DFT results

r²SCAN gives an O atom (bonded to 3 In and 1 Zn; 3.03 Å from the defect) at an O vacancy (charge 0; the missing O was bonded to 4 In; nearest metals In at 1.9 Å, In at 2.3 Å, In at 2.6 Å, In at 2.6 Å and In at 2.8 Å) in amorphous indium gallium zinc oxide with an atomic ratio of In:Ga:Zn = 3:1:1 (remark: not checked against measurements; a learned potential made the glass; it may ionize in a larger cell; with the core hole its sign may differ) an initial-state chemical shift of the O 1s binding energy from its mean in the defect-free film of -0.08 eV and a defect-induced initial-state shift in the O 1s binding energy of the same atom of 0.07 eV.
HSE predicts that Ga_As near the interface of Al2O3-capped, cation-terminated In0.5Ga0.5As(001) (4.7 Å into the In0.5Ga0.5As from interface 2, the lower cation-terminated (001) face of In0.5Ga0.5As against Al2O3, at a site bonded to 2 Ga + 2 In) (remark: one site in one model; one charge is only metastable; not converged with the cell's size; this method missed its lab check; includes rebonding) has a position of the vertical +1 → 0 level above the top of the valence band of In0.5Ga0.5As of 0.26 eV, an E_relax after vertical transition (+1 → 0) of 0.28 eV and a configuration coordinate displacement ΔQ for the +1/0 transition of 15.2 amu^½ Å.
HSE predicts that a complex of a Sc atom occupying a Hf lattice site and an Y atom occupying a Zr lattice site (ScHf–YZr) in ordered Hf0.5Zr0.5O2 (No. 7) (polar orthorhombic phase, Hf and Zr in alternate (001) planes, charge -1, spin 1/2, about C1 symmetry, nucleus: O with 2 Hf at 2.04 to 2.24 Å and 1 Zr at 2.18 Å, 2.45 Å from the atom with the most spin) (remark: this charge is never the stable one) has an isotropic ¹⁷O hyperfine constant A_iso of -27.5 MHz, an anisotropic part b of the ¹⁷O hyperfine interaction (A∥ = a_iso + 2b) of -26.1 MHz, a CQ(¹⁷O) of -2.55 MHz, an asymmetry of the EFG tensor of 0.82, a Voronoi spin population of the atom of 0.154 electrons and a s contribution to the site's PAW-sphere spin magnetisation of 0.005 electrons.
one-shot HSE06 on r2SCAN+rVV10 orbitals and geometries predicts that a free-standing (010) film of 6 cation layers cut from polar orthorhombic (Pca21) ZrO2 (polar axis c, 2×1 cell, bare, doped with 1 Al for Zr and 1 interstitial H per 54 Å² cell, dopants in the outermost cation layer) (remark: not checked against measurements) has a ΔE_sol(Al) (corundum + H2O in, monoclinic ZrO2 out) of -0.850 eV per Al.